DFT results

r²SCAN run on AuPt2Zn (I-4m2) (remark: doubtful: differences from other cells or methods may come from unequal k-meshes, smearings or other settings) finished: softest optical mode frequency at q = 0 (negative if unstable) = 86.52 cm^-1
rMS-RPBEl run on HfZrTa2Si2 (Cm) finished: atomic volume = 17.3 Å^3/atom
r2SCAN0 run on Rb4AuHCl2 (P2/m), using the Cs4AuHCl2 cell parameters finished: calculated E_g^dir = 4.040 eV
MS2 run on CaAuGaAl2 (I4mm) finished: formation energy from the elements = -0.56 eV per atom
HSE06 run on KAlGeO4 (I-4), on the lattice of KAlSiO4 finished: calculated energy gap = 6.19 eV
MACE-MPA-0 (machine-learned potential) run on InTeS (Cmcm), at 4.5 GPa finished: atomic volume = 24.9 Å^3/atom
r2SCAN+SOC run on In2AlGaN3Sb (Pm) finished: DOS within ~0.4 eV of E_F = 0.119 states/eV per atom
PET-OMat-S (machine-learned potential) run on Zn7S3Te4 (Imm2) (remark: without LO-TO splitting) finished: highest Γ-point phonon frequency = 305 cm^-1
LDA run on Si5C3 (R3m), uniaxial [0001] strain of -2% finished: DOS within ~0.2 eV of E_F = 0.152 states/eV per atom
PBEsol run on Pb5S3Se2 (R-3m) finished: atomic volume = 26.7 Å^3/atom
PET-OMAD-S (machine-learned potential) run on HfRuIrAl (F-43m) finished: G_Hill = 114.2 GPa, VRH Young's modulus = 291.5 GPa, stiffness matrix element C11 = 372.6 GPa, stiffness matrix element C12 = 140.0 GPa, stiffness matrix element C44 = 112.8 GPa, ν_VRH = 0.277
LDA run on Zn4SeTe3 (R3m) finished: bulk elastic modulus = 58 GPa